Computed values

With DFT-PBEsol, we obtain for the (001) facet of ScAg2Zn (Cmcm, No. 63) (9.2 Å film) an electron work function of 4.2 eV.
With DFT-PBEsol, we obtain for a (010) film of Ru2CuAl3 (about 12 Å thick ({110} on the underlying cubic axes), with W for the outermost Ru) an electron work function of 4.7 eV.
With DFT-HSE06, we obtain for the (010) facet of TiNbMoCo (Imm2, No. 44) (4.3 Å film) an electron work function of 3.9 eV.
Calculations on a two-dimensional structure of YInSe3 (P3m1, No. 156) (2 layers) with r2SCAN+D3(BJ) (remark: doubtful) yield an electron work function of 7.1 eV.
Calculations on the (100) facet of ZrNi5B2 (Immm, No. 71) (6.7 Å film) with r2SCAN+SOC yield an electron work function of 4.4 eV.
With DFT-PBEsol, we obtain for the (110) facet of Pd5Ag3 (Fmmm, No. 69) (4.5 Å film) an electron work function of 5.1 eV.
With DFT-r2SCAN, we obtain for the (001) facet of YCu4 (I4/mmm, No. 139) (8.9 Å film) an electron work function of 3.5 eV.
With DFT-HSE06, we obtain for the (100) facet of Pd5Ag4 (I4/mmm, No. 139) (4.2 Å film) an electron work function of 4.4 eV.